Q: What does GW (G0W0 from PBE) give for ordered Sc₀.₅Al₀.₅N in P4̄m2 (-0.8% biaxial strain in the (001) plane)?
A: The calculated smallest direct gap is 4.205 eV.